First-principles data

crystal & symmetry & case & functional & result & lab value \\
\hline
Sc6CuTeSe & P-62m & - & PET-OMat-S (machine-learned potential) & volume 21.1 Å³ per atom & - \\
rock-salt CdTe & Fm-3m & +0.75% biaxial strain in the (111) plane & PBEsol & calculated band gap 0.00 eV & unstrained CdTe (phase not stated): band gap = 1.5 eV (rounded value) \\